Calculated properties

TaNbP2 [Pm]; PET-OMAD-S (machine-learned potential); bulk modulus 164 GPa
B2 PtMn; r2SCAN+rVV10 (remark: not the ground state); net magnetic moment 2.3 μB/atom
NiFeB2 [I-4m2, no. 119], biaxial ε_∥ = -2.4%, (001) plane; DFT (PBE); net magnetic moment 0.3 μB/atom
VSi [Amm2, no. 38]; DFT (PBE); density of states within about 0.4 eV of the Fermi level 0.639 states/eV per atom; energy relative to the Cmmm structure -33.59 meV/atom
ordered Sn0.125Si0.875C [Pm, no. 6]; DFT (PBE); mean electron effective mass 0.36 m_e
ordered Sn0.375Ge0.625 [P-43m, no. 215], cell parameters taken from Sn3Si5; DFT (r2SCAN); density of states at the Fermi level 0.010 states/eV per atom
NbTaO5 [Immm, no. 71], 1.5 GPa; GLLB-SC; theoretical band gap 4.0 eV
ordered Hf0.5Zr0.5S1.5Se0.5 [P3m1, no. 156]; MACE-MPA-0+D3(BJ) (machine-learned potential); elastic constant C44 7.97 GPa; Poisson's ratio (Hill average) 0.252
W2TeO9 [Cmmm, no. 65], uniaxial strain ∥ [100]: -3.6%; DFT (PBE); volume 15 Å³/atom
ordered In0.5Al1.5O3 [R3, no. 146]; MACE-MPA-0 (machine-learned potential); shear modulus (Hill average) 109.0 GPa; Young's modulus (Hill average) 277.3 GPa; elastic constant C11 382.7 GPa; elastic constant C12 153.5 GPa; elastic constant C13 105.4 GPa; elastic constant C33 338.7 GPa
Bi2Sr4O [I4/mmm, no. 139]; HSE06@PBE; theoretical smallest direct gap 1.619 eV
SiSn [Pm-3m]; DFT (r2SCAN); density of states within about 0.2 eV of the Fermi level 0.508 states/eV per atom; mean Fermi velocity 14.13 10⁵ m/s; energy relative to the R3m structure 456.1 meV/atom